compound; symmetry; method; remark; result
tetragonal CoGa3GeY; No. 107; r²SCAN; -; "Drude plasma energy ħΩ_p 3.39 eV; RMS Fermi velocity 5.41 ×10⁵ m/s; figure of merit ρ0λ 24.2 ×10⁻¹⁶ Ω m²; lowest plasma frequency ωp 1.71 eV; ωp,max 3.97 eV; ρ × λ (best axis) 17.9 ×10⁻¹⁶ Ω m²"
rhombohedral LaLi3Se3; No. 148; r²SCAN; -; "shortest Li–Se distance 2.59 Å; shortest La–Se distance 3.00 Å"
trigonal La6S14Ti3; No. 143; r²SCAN; -; "m*_DOS (electrons) 9.8 m0; effective density of states at the conduction band edge at 300 K 7.7e+20 per cm³; spacing of the two lowest conduction bands in the spin channel of the CBM 0.00 eV; hole effective mass 42 m0; DOS effective mass m*_DOS (holes) 13 m0; effective density of states for holes at T = 300 K 1.1e+21 per cm³"
rhombohedral AuPt3Sn6; No. 166; r²SCAN; metallic, and in good metals electrons carry most of the heat; "ratio of bulk modulus to shear modulus 3.81; longitudinal wave velocity 3.54 km s⁻¹; shear sound velocity 1.56 km s⁻¹; average speed of sound 1.76 km s⁻¹; ΘD 187 K; minimum lattice thermal conductivity 0.47 W/m-K"
tetragonal BaMn4P4Y; No. 123; r²SCAN; -; "modulus of rigidity 42.6 GPa; modulus of elasticity 104 GPa; negative ratio of transverse to axial strain 0.22; crystal density 5.14 g/cm³; K 59.0 GPa; elastic anisotropy index Aᵁ 0.44"
trigonal AsN2Np2; No. 164; r²SCAN; -; DOS at EF 0.58 per eV per atom
monoclinic AgBr6SbTl2; No. 14; r2SCAN+rVV10; -; "mean atoms-in-molecules (AIM) charge on Tl 0.71 e; mean atoms-in-molecules (AIM) charge on Ag 0.55 e; mean atoms-in-molecules (AIM) charge on Sb 1.40 e; mean atoms-in-molecules (AIM) charge on Br -0.56 e"
tetragonal BiO8P2Y; No. 119; r2SCAN shifted to the HSE06 gap; -; "direct absorption edge (α = 1 μm⁻¹) 6.24 eV; calculated excess of the optical onset over the energy gap 0.00 eV; direct absorption edge (α = 10 μm⁻¹) 6.39 eV; coefficient of direct absorption for 589 nm light 0.00 per μm; ideal solar cell efficiency for a 0.5 μm thick absorber with direct absorption only 0.0 %"
tetragonal CoO6SnSr2; No. 123; r2SCAN+U; -; magnetic moment 0.0 Bohr magnetons per atom
monoclinic FeC6O4Cl2·3H2O; No. 15; r2SCAN+U+rVV10; -; bulk modulus 26 GPa
tetragonal Nb2RhTa2; No. 139; r²SCAN; -; DOS at EF 0.61 per eV per atom
hexagonal Ag2InSr; No. 194; r²SCAN; -; "Sr 4d partial density of states at the Fermi level per eV per Sr atom 0.41; Ag 4d partial density of states at the Fermi level per eV per Ag atom 0.047; In 5s partial density of states at the Fermi level per eV per In atom 0.041; In 5p partial density of states at the Fermi level per eV per In atom 0.83"
rhombohedral CoLa2Ni; No. 160; r2SCAN+rVV10; -; ΔEf -0.1 eV per atom
TbGaTeO6; P312; r²SCAN; 4f levels left out; "E_hull 0.0 meV atom⁻¹; crystal density 6.76 g/cm³; SOC-corrected formation energy -2.239 eV per atom"
Ca6In5; Immm; r²SCAN; -; ΔEf -0.5 eV per atom
trigonal AgCl6CoPu; No. 163; r2SCAN+U; -; "EFG tensor eigenvalue Vzz for Ag -0.53 ×10²¹ V/m²; EFG asymmetry parameter η at the Ag site 0.51; EFG tensor eigenvalue Vzz for Co 7.98 ×10²¹ V/m²; EFG asymmetry parameter η at the Co site 0.05; modulus of the cobalt nuclear quadrupole coupling e²Qq/h 81.0 MHz; highest NQR transition frequency for Co 17.4 MHz"
AlCl3·6H2O; R-3c; HSE; -; "calculated Eg (direct) 6.66 eV; calculated Eg (with SOC) 6.65 eV"
tetragonal Ga3IrNi2; No. 123; r²SCAN; -; "unscreened Drude plasma energy 5.65 eV; minimum principal-axis bare plasma energy ħω_p,min 5.09 eV; lowest plasmon frequency 19.78 eV; −ε1/ε2 at 633 nm 0.14; percentage of solar radiation absorbed by an opaque slab 43 %; daylight transmittance of a 10 nm film 34 %"
hexagonal Al3AuGe2Y3; No. 189; r²SCAN; -; "EFG tensor eigenvalue Vzz for Ge -10.7 ×10²¹ V/m²; EFG asymmetry parameter η at the Ge site 0.00; modulus of the germanium nuclear quadrupole coupling e²Qq/h 50.7 MHz; highest NQR transition frequency for Ge 8.45 MHz"
rhombohedral ordered Rb0.5Na0.5SnBr3; No. 146; r2SCAN+rVV10; -; ΔEf -1.2 eV per atom
orthorhombic BFe3; No. 63; r²SCAN; -; "L* (CIELAB colour) 79; a* 0.00; colour coordinate b* 3; C*ab 3"
tetragonal InMgO4Rh; No. 91; r²SCAN; -; "11 component of the elastic stiffness tensor in Voigt notation 254 GPa; 12 component of the elastic stiffness tensor in Voigt notation 117 GPa; 13 component of the elastic stiffness tensor in Voigt notation 156 GPa; 33 component of the elastic stiffness tensor in Voigt notation 226 GPa; 44 component of the elastic stiffness tensor in Voigt notation 73.6 GPa; 66 component of the elastic stiffness tensor in Voigt notation 33.1 GPa"
SrMnInCl5; C2/c; HSE; -; calculated Eg (direct) 4.61 eV
TlGeBrF2; P21/m; r2SCAN+rVV10; -; "Ge 4p electron count per atom (filled states) 1.2; occupied Ge 4p band centre relative to the VBM -3.42 eV; Br 4p electron count per atom (filled states) 5.3; occupied Br 4p band centre relative to the VBM -1.84 eV; F 2p electron count per atom (filled states) 5.6; occupied F 2p band centre relative to the VBM -4.42 eV"